compound & space group & system & method & result & experiment \\
\hline
trigonal SrCuO$_6$I & P312 & - & DFT (PBEsol) & electronic density of states near the Fermi level (within about 0.4 eV) 0.555 states/eV per atom & - \\
orthorhombic Sc$_4$SbS$_2$ & Cmcm & -4.5% biaxial strain in the (001) plane, other dimensions held & r2SCAN meta-GGA & electronic density of states near the Fermi level (within about 0.4 eV) 0.493 states/eV per atom; mean in-plane stress σ$_∥$ (positive = tensile) -11.35 GPa & - \\
TiAl3-type VPt$_3$ & - & spins ferromagnetic & WC & electronic density of states near the Fermi level (within about 0.4 eV) 0.940 states/eV per atom; spin polarisation near the Fermi level 18.19 %; highest spin moment of any atom 0.490 μ_B & VPt3 (phase not stated): ordered moment = 1 μB (for V, 1.7 K, atomically ordered) \\
trigonal PbGe$_{14}$Si & P3m1 & - & GFN1-xTB (tight binding) & electronic density of states near the Fermi level (within about 0.4 eV) 0.119 states/eV per atom & - \\
monoclinic Ga$_5$AlN$_3$Sb$_3$ & Cm & - & DFT-LDA & electronic density of states near the Fermi level (within about 0.4 eV) 0.213 states/eV per atom & - \\
Ta2NbW5 & Amm2 & - & rev-vdW-DF2 & electronic density of states near the Fermi level (within about 0.4 eV) 0.533 states/eV per atom & - \\
monoclinic La$_2$Fe$_2$SiGe$_3$ & Pm & - & HISS & electronic density of states near the Fermi level (within about 0.4 eV) 0.341 states/eV per atom & - \\
SrPbHfNbO6 & P4/nmm & on the lattice of BaPbHfNbO6 & r2SCAN meta-GGA & electronic density of states near the Fermi level (within about 0.4 eV) 0.368 states/eV per atom & - \\